Calculated properties

* complex of one sulfur vacancy and 2 fluorine atoms near the interface of amorphous HfO2 on single-layer MoS2, 1.5 Å inside the MoS2 monolayer, measured from interface 1: HSE06+D3(BJ) (remark: one site in one model; not checked against measurements) binding energy (positive if bound) relative to 2 separate atoms of interstitial F 0.3 Å into the monolayer MoS2 (Fermi level at mid-gap of monolayer MoS2) 0.95 eV, binding energy (positive if bound) relative to 2 separate atoms of interstitial F 0.3 Å into the monolayer MoS2 (Fermi level at the CBM of monolayer MoS2) -1.29 eV